Relaxed structures from a DFT study of Al on Mo's site beside a vacancy of S in free-standing monolayer 2H-MoS2

They can include metastable forms and reference structures, such as a clean host or a free molecule. Learned potentials proposed many of the starting structures, and made any amorphous part.

A slab (AlMo35S71, charge +2, net moment 1 μB), relaxed in rev-vdW-DF2:
107
Lattice="19.0201 0 0 -9.5101 16.4719 0 0 0 19" pbc="T T F"
S -7.782 15.479 7.827
S 7.783 15.479 7.827
S 9.51 12.758 7.944
S 9.51 1.84 8.014
S 3.203 1.866 7.962
S 6.362 1.852 7.996
S 12.659 1.852 7.996
S 15.818 1.866 7.962
S -1.621 4.617 7.969
S 1.621 4.617 7.969
S 4.775 4.596 8.023
S 7.931 4.588 8.027
S 11.09 4.588 8.027
S 14.246 4.596 8.023
S -3.179 7.328 8.025
S 0 7.318 8.024
S 3.179 7.328 8.025
S 6.344 7.321 8.025
S 9.51 7.316 8.028
S 12.677 7.321 8.025
S -4.744 10.047 8.016
S 4.745 10.047 8.016
S 7.918 10.039 8.006
S 11.102 10.039 8.006
S -1.582 10.057 8.018
S 1.582 10.057 8.018
S -6.296 12.754 7.966
S -3.149 12.795 7.999
S 0 12.801 8.01
S 3.149 12.795 7.999
S 6.296 12.753 7.966
S -4.683 15.54 7.953
S 4.683 15.54 7.953
S -1.568 15.557 8.001
S 1.568 15.557 8.001
S 0 1.724 8.302
Al 9.51 16.076 9.23
Mo -1.636 2.86 9.514
Mo 1.637 2.86 9.514
Mo -4.745 13.725 9.546
Mo 4.745 13.725 9.546
Mo 7.896 13.671 9.491
Mo 11.125 13.671 9.491
Mo -6.279 16.47 9.472
Mo 6.279 16.469 9.472
Mo 6.353 0.011 9.558
Mo 9.51 0.005 9.579
Mo 12.668 0.011 9.558
Mo 4.773 2.751 9.569
Mo 7.93 2.751 9.587
Mo 11.091 2.751 9.587
Mo 14.248 2.751 9.569
Mo -3.174 5.501 9.599
Mo 0 5.457 9.573
Mo 3.174 5.501 9.599
Mo 6.348 5.501 9.6
Mo 9.51 5.494 9.601
Mo 12.673 5.501 9.599
Mo -1.59 8.232 9.592
Mo 1.59 8.232 9.592
Mo 4.759 8.233 9.598
Mo 7.925 8.233 9.595
Mo 11.096 8.233 9.595
Mo 14.262 8.233 9.598
Mo -3.166 10.977 9.584
Mo 0 10.976 9.587
Mo 3.167 10.977 9.584
Mo 6.336 10.965 9.573
Mo 9.51 10.974 9.56
Mo 12.685 10.966 9.573
Mo -1.581 13.726 9.575
Mo 1.582 13.726 9.575
S -7.958 15.646 10.957
S 7.958 15.645 10.957
S 3.113 1.838 11.085
S 6.341 1.828 11.146
S 12.679 1.828 11.146
S 15.908 1.838 11.085
S 0 7.297 11.146
S 7.929 10.074 11.149
S 11.091 10.074 11.149
S -6.345 12.822 11.112
S -3.174 12.819 11.139
S 0 12.814 11.149
S 3.175 12.819 11.139
S 6.345 12.822 11.112
S 9.51 12.834 11.082
S -4.759 15.571 11.1
S -1.589 15.561 11.141
S 1.589 15.561 11.141
S 4.76 15.571 11.1
S 9.51 1.829 11.158
S -1.575 4.57 11.163
S 1.576 4.57 11.163
S 4.764 4.57 11.155
S 7.928 4.575 11.168
S 11.092 4.575 11.168
S 14.257 4.57 11.155
S -3.173 7.326 11.17
S 3.173 7.326 11.17
S 6.345 7.326 11.173
S 9.51 7.324 11.169
S 12.676 7.326 11.173
S -4.755 10.072 11.158
S -1.585 10.065 11.159
S 1.585 10.065 11.159
S 4.755 10.072 11.158

A slab (AlMo35S71, charge +1), relaxed in rev-vdW-DF2:
107
Lattice="19.0201 0 0 -9.5101 16.4719 0 0 0 19" pbc="T T F"
S -7.783 15.483 7.819
S 7.783 15.483 7.819
S 9.51 12.733 7.943
S 6.355 1.849 8.007
S 9.51 1.838 8.028
S 12.665 1.849 8.008
S 3.189 1.859 7.972
S 15.831 1.859 7.972
S -1.618 4.626 7.971
S 1.618 4.626 7.97
S 4.77 4.594 8.031
S 7.929 4.584 8.04
S 11.092 4.584 8.04
S 14.251 4.594 8.032
S -3.179 7.332 8.034
S 0 7.33 8.028
S 3.179 7.333 8.033
S 6.342 7.319 8.038
S 9.51 7.312 8.039
S 12.678 7.319 8.039
S 7.915 10.035 8.017
S 11.105 10.035 8.017
S -4.746 10.05 8.025
S -1.583 10.063 8.028
S 1.583 10.064 8.028
S 4.746 10.05 8.025
S -6.312 12.761 7.977
S -3.154 12.797 8.012
S 0 12.805 8.022
S 3.154 12.797 8.012
S 6.312 12.761 7.977
S -4.692 15.537 7.966
S 4.692 15.537 7.966
S -1.571 15.557 8.015
S 1.572 15.557 8.016
S 0 1.705 8.321
Al 9.51 16.006 9.236
Mo -1.613 2.873 9.512
Mo 1.612 2.873 9.511
Mo 7.935 13.668 9.496
Mo 11.084 13.668 9.496
Mo -6.292 16.463 9.481
Mo 6.293 16.463 9.482
Mo 6.345 0.009 9.569
Mo 9.51 0.004 9.591
Mo 12.675 0.009 9.569
Mo 7.926 2.747 9.599
Mo 11.094 2.747 9.599
Mo 4.764 2.75 9.574
Mo 14.256 2.75 9.575
Mo -3.169 5.503 9.606
Mo 0 5.47 9.574
Mo 3.17 5.504 9.605
Mo 6.342 5.497 9.609
Mo 9.51 5.49 9.612
Mo 12.678 5.497 9.61
Mo -1.59 8.237 9.599
Mo 1.59 8.237 9.599
Mo 4.757 8.235 9.607
Mo 7.925 8.229 9.606
Mo 11.095 8.229 9.606
Mo 14.263 8.236 9.608
Mo -6.332 10.968 9.583
Mo -3.169 10.979 9.595
Mo 0 10.979 9.597
Mo 3.169 10.979 9.594
Mo 6.332 10.968 9.582
Mo 9.51 10.958 9.568
Mo -4.752 13.723 9.558
Mo -1.583 13.726 9.587
Mo 1.584 13.726 9.587
Mo 4.752 13.722 9.558
S -7.967 15.651 10.971
S 7.968 15.65 10.971
S 3.094 1.838 11.081
S 15.927 1.839 11.082
S -6.364 12.826 11.118
S -3.18 12.82 11.149
S 3.18 12.82 11.149
S 6.364 12.826 11.118
S 9.51 12.814 11.101
S -4.771 15.568 11.109
S 4.771 15.568 11.109
S 6.331 1.827 11.154
S 9.51 1.827 11.168
S 12.689 1.827 11.155
S -1.566 4.575 11.17
S 1.567 4.575 11.169
S 4.755 4.566 11.162
S 7.925 4.572 11.177
S 11.095 4.572 11.178
S 14.265 4.566 11.162
S -3.171 7.327 11.177
S 0 7.304 11.152
S 3.171 7.327 11.176
S 6.342 7.324 11.181
S 9.51 7.321 11.18
S 12.678 7.324 11.181
S -4.757 10.074 11.168
S -1.586 10.068 11.167
S 1.586 10.068 11.167
S 4.757 10.074 11.168
S 7.926 10.07 11.157
S 11.094 10.07 11.157
S 0 12.815 11.16
S -1.593 15.561 11.151
S 1.593 15.561 11.151

A slab (AlMo35S71, net moment 1 μB), relaxed in rev-vdW-DF2:
107
Lattice="19.0201 0 0 -9.5101 16.4719 0 0 0 19" pbc="T T F"
S -7.798 15.485 7.83
S 7.797 15.484 7.83
S 6.355 1.847 7.998
S 9.51 1.837 8.017
S 12.665 1.848 7.998
S 3.199 1.858 7.96
S 15.822 1.857 7.961
S -1.616 4.614 7.97
S 1.616 4.613 7.971
S 4.766 4.598 8.022
S 7.928 4.585 8.029
S 11.092 4.585 8.03
S 14.254 4.597 8.022
S -3.176 7.332 8.025
S 0 7.327 8.019
S 3.176 7.331 8.025
S 6.34 7.322 8.03
S 9.51 7.317 8.032
S 12.68 7.322 8.03
S 7.916 10.042 8.012
S 11.104 10.042 8.013
S -4.745 10.052 8.018
S -1.582 10.062 8.02
S 1.582 10.062 8.02
S 4.745 10.051 8.018
S 9.51 12.749 7.952
S -6.311 12.764 7.972
S -3.155 12.796 8.004
S 0 12.803 8.012
S 3.154 12.795 8.004
S 6.31 12.763 7.971
S -4.694 15.537 7.958
S 4.693 15.537 7.958
S -1.57 15.554 8.003
S 1.57 15.554 8.003
S 0 1.689 8.337
Al 9.509 16.005 9.277
Mo 3.225 0.004 9.475
Mo 15.795 0.002 9.475
Mo -1.62 2.845 9.508
Mo 1.621 2.844 9.508
Mo 4.749 13.721 9.55
Mo 7.919 13.668 9.5
Mo 11.101 13.669 9.501
Mo 6.35 0.003 9.558
Mo 9.51 0.002 9.579
Mo 12.67 0.004 9.558
Mo 7.927 2.748 9.587
Mo 11.094 2.748 9.587
Mo 4.766 2.754 9.564
Mo 14.255 2.754 9.564
Mo -3.168 5.506 9.596
Mo 0 5.474 9.568
Mo 3.168 5.506 9.596
Mo 6.342 5.497 9.599
Mo 9.51 5.492 9.601
Mo 12.678 5.497 9.599
Mo -4.754 8.237 9.599
Mo -1.587 8.236 9.591
Mo 1.587 8.236 9.591
Mo 4.754 8.236 9.598
Mo 7.924 8.232 9.597
Mo 11.097 8.232 9.597
Mo -6.329 10.972 9.577
Mo -3.166 10.977 9.586
Mo 0 10.979 9.587
Mo 3.166 10.977 9.585
Mo 6.329 10.971 9.576
Mo 9.51 10.964 9.565
Mo -4.75 13.722 9.55
Mo -1.582 13.725 9.576
Mo 1.582 13.725 9.576
S -7.957 15.645 10.98
S 7.955 15.642 10.98
S 3.116 1.831 11.078
S 6.333 1.825 11.141
S 12.688 1.825 11.141
S 15.906 1.83 11.078
S 0 7.303 11.145
S 7.924 10.074 11.149
S 11.095 10.074 11.149
S -6.354 12.825 11.118
S -3.177 12.819 11.139
S 0 12.815 11.149
S 3.177 12.819 11.139
S 6.353 12.825 11.117
S 9.51 12.821 11.097
S -4.768 15.569 11.099
S -1.591 15.559 11.14
S 1.591 15.559 11.14
S 4.767 15.568 11.099
S 9.51 1.827 11.154
S -1.566 4.565 11.155
S 1.567 4.565 11.155
S 4.754 4.569 11.151
S 7.924 4.572 11.165
S 11.096 4.572 11.165
S 14.267 4.569 11.152
S -3.168 7.326 11.168
S 3.168 7.326 11.168
S 6.34 7.324 11.17
S 9.51 7.323 11.168
S 12.681 7.324 11.17
S -4.753 10.074 11.159
S -1.584 10.067 11.158
S 1.584 10.067 11.158
S 4.753 10.073 11.159

A slab (AlMo35S71, charge -1), relaxed in rev-vdW-DF2:
107
Lattice="19.0201 0 0 -9.5101 16.4719 0 0 0 19" pbc="T T F"
S -7.806 15.484 7.842
S 7.806 15.485 7.842
S 3.208 1.86 7.945
S 15.812 1.86 7.945
S 6.356 1.845 7.991
S 9.51 1.837 8.007
S 12.664 1.845 7.991
S -1.615 4.597 7.969
S 1.615 4.597 7.969
S 4.765 4.601 8.012
S 7.928 4.587 8.019
S 11.092 4.587 8.019
S 14.256 4.6 8.013
S -3.173 7.328 8.014
S 0 7.32 8.009
S 3.172 7.328 8.014
S 6.34 7.326 8.021
S 9.51 7.324 8.024
S 12.681 7.326 8.022
S -4.743 10.052 8.01
S -1.581 10.058 8.009
S 1.58 10.058 8.009
S 4.743 10.052 8.009
S 7.917 10.052 8.007
S 11.103 10.052 8.008
S -6.304 12.766 7.963
S -3.152 12.794 7.994
S 0 12.8 8.001
S 3.152 12.794 7.994
S 6.304 12.766 7.963
S 9.51 12.771 7.964
S -4.696 15.539 7.951
S 4.696 15.539 7.952
S -1.569 15.551 7.991
S 1.569 15.551 7.992
S 0 1.676 8.344
Al 9.51 16.004 9.309
Mo 3.235 0.026 9.469
Mo 15.785 0.026 9.469
Mo 1.63 2.811 9.503
Mo 17.389 2.811 9.503
Mo -7.891 13.674 9.504
Mo -4.744 13.719 9.542
Mo 4.744 13.719 9.542
Mo 7.892 13.674 9.504
Mo -3.155 16.469 9.548
Mo 3.155 16.469 9.549
Mo 7.927 2.748 9.575
Mo 11.093 2.749 9.576
Mo 4.766 2.757 9.555
Mo 14.254 2.757 9.555
Mo -3.165 5.506 9.585
Mo 0 5.472 9.559
Mo 3.165 5.506 9.585
Mo 6.342 5.5 9.588
Mo 9.51 5.495 9.59
Mo 12.678 5.499 9.588
Mo -4.75 8.236 9.588
Mo -1.585 8.233 9.58
Mo 1.585 8.233 9.58
Mo 4.75 8.236 9.588
Mo 7.922 8.238 9.588
Mo 11.098 8.238 9.588
Mo -6.323 10.975 9.569
Mo -3.162 10.975 9.575
Mo 0 10.976 9.576
Mo 3.162 10.975 9.575
Mo 6.323 10.975 9.569
Mo 9.51 10.973 9.561
Mo -1.58 13.723 9.565
Mo 1.58 13.723 9.565
Mo 0 16.47 9.567
S -7.946 15.637 10.984
S 7.947 15.637 10.983
S 3.135 1.827 11.078
S 6.335 1.824 11.128
S 9.51 1.826 11.141
S 12.685 1.824 11.128
S 15.885 1.826 11.078
S -1.567 4.552 11.139
S 1.567 4.552 11.139
S 4.753 4.572 11.141
S 14.268 4.572 11.141
S 0 7.299 11.135
S -4.748 10.072 11.149
S -1.581 10.064 11.147
S 1.581 10.064 11.147
S 4.748 10.072 11.149
S 7.923 10.08 11.141
S 11.097 10.08 11.141
S -6.338 12.823 11.118
S -3.172 12.817 11.129
S 0 12.812 11.138
S 3.172 12.817 11.129
S 6.338 12.823 11.118
S 9.51 12.835 11.087
S -4.765 15.57 11.089
S -1.588 15.556 11.13
S 1.588 15.556 11.131
S 4.765 15.57 11.089
S 7.924 4.573 11.152
S 11.096 4.573 11.153
S -3.164 7.323 11.158
S 3.164 7.323 11.157
S 6.338 7.327 11.158
S 9.51 7.327 11.157
S 12.682 7.327 11.158

A slab (AlMo35S71, charge -2, net moment 1 μB), relaxed in rev-vdW-DF2:
107
Lattice="19.0201 0 0 -9.5101 16.4719 0 0 0 19" pbc="T T F"
S -7.802 15.488 7.839
S 7.803 15.489 7.84
S 3.194 1.868 7.948
S 15.826 1.868 7.948
S 6.354 1.839 8.002
S 9.51 1.834 8.019
S 12.666 1.839 8.002
S -1.6 4.594 7.967
S 1.6 4.592 7.968
S 4.758 4.597 8.017
S 7.926 4.583 8.029
S 11.094 4.583 8.029
S 14.262 4.597 8.017
S -3.168 7.327 8.017
S 0 7.33 8.012
S 3.168 7.327 8.018
S 6.336 7.324 8.028
S 9.51 7.322 8.031
S 12.684 7.324 8.028
S -4.74 10.054 8.015
S -1.58 10.062 8.015
S 1.58 10.062 8.015
S 4.74 10.053 8.015
S 7.916 10.055 8.011
S 11.104 10.055 8.011
S -6.3 12.77 7.964
S -3.149 12.796 8.002
S 0 12.802 8.01
S 3.149 12.796 8.002
S 6.3 12.77 7.965
S 9.51 12.783 7.964
S -4.692 15.541 7.955
S -1.567 15.55 8.002
S 1.568 15.55 8.003
S 4.693 15.541 7.956
S 0 1.706 8.199
Al 9.511 16.106 9.266
Mo 3.239 0.026 9.473
Mo 15.782 0.027 9.473
Mo -1.607 2.806 9.507
Mo 1.606 2.804 9.507
Mo -7.889 13.682 9.5
Mo -4.742 13.721 9.547
Mo 4.742 13.721 9.547
Mo 7.889 13.682 9.5
Mo 7.925 2.745 9.585
Mo 11.095 2.745 9.585
Mo 4.757 2.753 9.556
Mo 14.263 2.753 9.556
Mo -3.155 5.501 9.583
Mo 0 5.481 9.557
Mo 3.155 5.501 9.583
Mo 6.337 5.497 9.593
Mo 9.51 5.494 9.597
Mo 12.683 5.497 9.593
Mo -4.746 8.236 9.592
Mo -1.584 8.238 9.585
Mo 1.584 8.238 9.585
Mo 4.746 8.236 9.592
Mo 7.921 8.24 9.592
Mo 11.099 8.24 9.592
Mo -6.321 10.979 9.572
Mo -3.16 10.977 9.582
Mo 0 10.978 9.584
Mo 3.16 10.977 9.582
Mo 6.321 10.979 9.572
Mo 9.51 10.981 9.56
Mo -1.578 13.722 9.575
Mo 1.578 13.722 9.575
Mo -3.154 16.463 9.558
Mo 0 16.467 9.58
Mo 3.155 16.463 9.559
S -7.97 15.652 10.959
S 7.972 15.653 10.959
S 3.117 1.823 11.076
S 6.326 1.822 11.134
S 12.694 1.822 11.134
S 15.903 1.823 11.076
S -1.55 4.547 11.14
S 1.55 4.546 11.14
S 4.742 4.568 11.143
S 14.278 4.568 11.142
S 0 7.304 11.138
S 7.924 10.085 11.141
S 11.096 10.086 11.14
S -6.341 12.83 11.119
S -3.173 12.818 11.136
S 0 12.811 11.148
S 3.173 12.818 11.136
S 6.342 12.83 11.119
S 9.51 12.847 11.082
S -4.769 15.568 11.098
S -1.588 15.554 11.142
S 1.588 15.554 11.142
S 4.769 15.568 11.099
S 9.51 1.826 11.151
S 7.92 4.573 11.158
S 11.1 4.573 11.158
S -3.159 7.317 11.158
S 3.159 7.317 11.159
S 6.335 7.326 11.161
S 9.51 7.329 11.16
S 12.685 7.326 11.161
S -4.748 10.073 11.153
S -1.582 10.065 11.154
S 1.582 10.065 11.154
S 4.748 10.072 11.153
